DFT results

With r²SCAN, we obtain for diffusion of the Sc vacancy along the coincidence interface of Al3Sc(111) with Ta-terminated WC-type TaN(0001) (matched at 1:4 surface cells, rotated by 0°, TaN strained by -1.6% and -1.6%) (remark: this method missed its lab check; an idealized interface) a diffusion barrier along [10$\bar{1}$] of 3.38 eV, a diffusion barrier along [$\bar{1}$2$\bar{1}$] of 3.38 eV, an excess migration barrier over bulk for the easiest direction of -0.49 eV and a migration barrier in the easiest direction minus the bulk's, plus the segregation energy of -0.25 eV.

Calculations on diffusion of the pair of substitutional Cr and a vacancy on Al sites along the (01-12) twin boundary in corundum Al2O3 (charge -3) with HSE (remark: not checked against measurements; no finite-size charge correction) yield a diffusion barrier along [2$\bar{1}$$\bar{1}$0] of 1.64 eV, a diffusion barrier along [01$\bar{1}$$\bar{1}$] of 2.28 eV and an excess migration barrier over bulk for the easiest direction of -1.34 eV.

Calculations on diffusion of the Si self-interstitial in bulk C54 TiSi2 with RPBE (remark: the same calculation in r2SCAN missed its lab check) yield a diffusion barrier of 0.08 eV.

Calculations on the zirconium vacancy on the Si/Zr-terminated (211) face of Zr$_2$Si in the CuAl$_2$ structure (without reconstruction, thermodynamically most stable termination) with RPBE (remark: the same calculation in r2SCAN missed its lab check on pure metals' adatoms; its lowest form is Si vacancy plus Si on Zr's site; a lower path may exist; uses lower magnetic states in which it wasn't relaxed; this ideal face wouldn't be stable in equilibrium) yield a migration energy E$_m$ for motion across [$\bar{1}$11] of 2.71 eV, an E$_f$ + E$_m$, diffusion ⊥ [$\bar{1}$11], stoichiometric, 300 °C of 3.04 eV and a barrier height for diffusion across [$\bar{1}$11] (lowest metastable state on the path taken as zero) of 2.48 eV.

Calculations on the Al atom adsorbed on Al–Li-terminated L12-Al$_3$Li(110) (topmost atoms moved to the most favorable positions found, as-cut periodicity retained) with RPBE (remark: the same calculation in r2SCAN missed its lab check on pure metals' adatoms; its lowest form is Al on Li's site plus Li adatom; this form of the face wouldn't be stable in equilibrium) yield a diffusion barrier E$_m$ along [001] of 0.14 eV, an activation energy for diffusion along [001] (formation + migration), stoichiometric crystal at 300 °C of 0.55 eV, a hopping barrier along [001] measured from the deepest metastable state on the hop path of 0.07 eV, an E$_{saddle}$ (along [001], relative to the unreconstructed defect) of 0.04 eV, a migration energy E$_m$ for motion across [001] of 0.44 eV and an E$_f$ + E$_m$, diffusion ⊥ [001], stoichiometric, 300 °C of 0.85 eV.

With HSE, we obtain for the Cl–vacancy pair moving on the O sublattice in magnesium oxide (MgO) (path: the lowest for long-range travel, charge +1) (remark: not checked against measurements) an activation energy for migration of 4.67 eV.

With r²SCAN, we obtain for an extra Al atom adsorbed on the terminating Al layer of CsCl-type OsAl(100) (without reconstruction, thermodynamically most stable termination) (remark: this method missed its lab check on pure metals' adatoms; uses lower magnetic states in which it wasn't relaxed) a hopping barrier of 0.46 eV and a total activation energy of diffusion (E$_{form}$ + E$_{mig}$), stoichiometric crystal at 300 °C of 2.06 eV.

Calculations on the Zr–vacancy pair moving on the In sublattice in bixbyite indium oxide (space group Ia$\bar{3}$) (path: the lowest for long-range travel, charge -2) with GGA-PBEsol (remark: not checked against measurements) yield an activation energy for migration of 2.59 eV.

With GGA-PBEsol, we obtain for the Ti adatom on the Al-terminated D0_22-Al$_3$Ti(103) surface (without reconstruction, thermodynamically most stable termination) (remark: the same calculation in r2SCAN missed its lab check on pure metals' adatoms; its lowest form is Ti on Al's site plus Al adatom; a lower path may exist; may include the magnetism of the slab's underside; uses lower magnetic states in which it wasn't relaxed; this ideal face wouldn't be stable in equilibrium) a migration energy E$_m$ for motion across [010] of 1.98 eV, an E$_f$ + E$_m$, diffusion ⊥ [010], stoichiometric, 300 °C of 2.97 eV and a barrier height for diffusion across [010] (lowest metastable state on the path taken as zero) of 1.39 eV.

With r²SCAN, we obtain for diffusion of the Al vacancy along the Σ5 (210)[001] symmetric tilt grain boundary in CsCl-type NiAl (remark: not checked against measurements) a diffusion barrier along [001] of 0.87 eV, a diffusion barrier along [1$\bar{2}$0] of 1.71 eV, an excess migration barrier over bulk for the easiest direction of -1.12 eV and a migration barrier in the easiest direction minus the bulk's, plus the segregation energy of -1.48 eV.

With HSE, we obtain for Mn interstitial migration in gallium arsenide (GaAs) (path: the lowest for long-range travel, charge +2) an activation energy for migration of 0.76 eV.

Calculations on Ag migration by the interstitial mechanism in Ta2C (space group P-3m1) with optB86b-vdW on r²SCAN geometries (remark: not checked against measurements; a lower, disordered structure isn't counted) yield a migration barrier within the (001) plane of 2.72 eV, an upper bound on the migration barrier for three-dimensional diffusion of 3.16 eV and a transition-state solution energy of Ag, highest saddle, vs. elemental bulk Ag of 10.79 eV.